According to r²SCAN+rVV10, the etch step (*O)2SiF2 + CF3(g) → (*O)SiF2(CF3) + *O• (CF3• breaking the Si-O back bond, from the Si side; once the site has reacted with 1 HF) on amorphous SiO2 with 4.1 F per nm² (at a site where one Si atom starts bonded to F at 1.56, F at 1.57, O at 1.60, O at 1.60 Å, 1.45 nm² cell) (remark: not checked against measurements; one patch of a glass that a learned potential made; one site of one small amorphous model; the surface is metastable, as it has a lower form) has an adsorption energy of the reactant in the initial state, negative when bound of -0.27 eV and a reaction energy referenced to the separated reactants of 2.23 eV.